ordered Na<sub>0.5</sub>Li<sub>0.5</sub>BaCa<sub>2</sub>N [Amm2, orthorhombic] | DFT (r2SCAN) (remark: doubtful: it includes the strain energy of another functional's geometry) | ΔH<sub>mix</sub> relative to NaLiBa<sub>6</sub>N<sub>2</sub> (P-6m2) and NaLiCa<sub>6</sub>N<sub>2</sub> (P-6m2) 16.52 meV per atom